{"formula": "Sc2InAlN4", "sg": "Pm", "xc": "LDA", "remark": "doubtful", "directional harmonic mean hole mass ⟨1/mh*⟩⁻¹ [m_e]": 1.087}